Simulation summary

At the MACE-MPA-0 (machine-learned potential) level, rhombohedral ZnCd3TeSe3 (R3m) shows an energy of formation of -0.59 eV per atom.
According to LDA, TaNb5C6 (R32) (-1% biaxial strain in the (0001) plane) has a density of states within about 0.4 eV of the Fermi level of 0.422 states/eV per atom.
According to PBEsol+DMFT, trigonal HfV2SSe5 (P3m1) has a largest lasting moment of a d shell in the paramagnet of 0.995 μB, a largest instantaneous moment of a d shell of 1.984 μB and a mass enhancement of the quasiparticles of 1.852.
According to HSE03, rhombohedral Mo3IrPtAl3 (R3) has a density of states within about 0.4 eV of the Fermi level of 0.659 states/eV per atom.
At the MACE-MPA-0 (machine-learned potential) level, hexagonal Sr2Ag2PSb (P-6m2) shows a shear modulus (Hill average) of 26.58 GPa, a Young's modulus (Hill average) of 67.24 GPa, an elastic constant C11 of 99.52 GPa, an elastic constant C12 of 47.67 GPa, an elastic constant C13 of 25.06 GPa and an elastic constant C33 of 58.79 GPa.
At the r²SCAN level, monoclinic ScHf5 (Cm) (P = 1 GPa) shows a density of states within about 0.2 eV of the Fermi level of 0.647 states/eV per atom.
According to r²SCAN, cubic CoFeAs (F-43m) (remark: doubtful) has a density of 7.785 g/cm³, a mean distance to the nearest neighbour of 2.360 Å, a lattice constant a of 5.450 Å and a mean distance from the Fe site to its 4 nearest neighbours of 2.360 Å.
At the HSE level, hexagonal V2CO (P6_3/mmc) shows a volume of 9.0 Å³ per atom.
At the r²SCAN level, monoclinic C2H2N4O12 (P2_1/c) (ε_biax = -1.2% in the (010) plane) shows a mean electron mass of 7.47 electron masses.
At the PET-MAD-S 1.6 (machine-learned potential) level, rhombohedral Ta3Al2S6 (R32) shows an energy of formation of -0.96 eV per atom.
According to DD-RSH-CAM, triclinic Nb2O5 (P-1) has a calculated band gap of 5.21 eV. Experimentally, Nb2O5 (phase not stated) has a band gap of 3.4 eV (n-type).
According to GGA-PBEsol, orthorhombic HfVN2 (Pmmn) (remark: not the ground state; doubtful) has a density of states within about 0.2 eV of the Fermi level of 0.614 states/eV per atom.
At the PET-OMat-S (machine-learned potential) level, Mn2Cu3Al (P4mm) shows a shear modulus (Hill average) of 45.68 GPa, a Young's modulus (Hill average) of 120.5 GPa, an elastic constant C11 of 157.3 GPa, an elastic constant C12 of 67.97 GPa, an elastic constant C13 of 106.3 GPa and an elastic constant C33 of 123.8 GPa.
According to TASK, orthorhombic In2CuTiS4 (Amm2) (lattice fixed to that of In2CuMnS4) has a net moment of 0.12 μB per atom.
At the LDA level, monoclinic CuBiO2 (P2_1/m) (remark: doubtful: it includes the strain energy of another functional's geometry) shows an energy of formation of -1.08 eV per atom.
According to GGA-PBEsol, hexagonal Hf4MgC2As (P-6m2) has a density of states within about 0.2 eV of the Fermi level of 0.622 states/eV per atom.
At the GGA-PBEsol level, Al2Zr2Se3S3 (Pm) shows a density of states within about 0.2 eV of the Fermi level of 0.319 states/eV per atom, a shear modulus (Hill average) of 36.34 GPa, a Young's modulus (Hill average) of 89.38 GPa, a Poisson's ratio (Hill average) of 0.230, a longitudinal speed of sound in a polycrystal of 4.726 km/s and a transverse speed of sound in a polycrystal of 2.800 km/s.
According to HSE06+D3(BJ), orthorhombic CO2 (Pbcn) has a calculated smallest direct gap of 8.462 eV.
According to r2SCAN+rVV10, rhombohedral COS (R3m) (under biaxial strain of +2% in the (10-10) plane, other dimensions fixed) has an energy relative to the unstrained cell of 0.319 meV/atom and a mean in-plane stress, positive in tension of 0.445 GPa.
According to r²SCAN, Gd3HfO (P-4m2) has a density of states within about 0.4 eV of the Fermi level of 0.796 states/eV per atom, a shear modulus (Hill average) of 42.44 GPa, a Young's modulus (Hill average) of 105.4 GPa, an elastic constant C11 of 103.4 GPa, an elastic constant C12 of 45.54 GPa and an elastic constant C13 of 50.99 GPa.
At the GGA-PBEsol level, tetragonal TiZrCN (P4mm) shows a density of states within about 0.2 eV of the Fermi level of 0.255 states/eV per atom.
According to rVV10, tetragonal CHN (I4mm) (P = 0.5 GPa) has a calculated band gap of 6.19 eV.
At the LAK level, rhombohedral Cs5LiSbAs (R3m) shows a calculated smallest direct gap of 1.575 eV.
According to evGW0@r2SCAN, CsRbCdNiF6 (F-43m) (spins ferromagnetic) has a calculated band gap of 6.47 eV.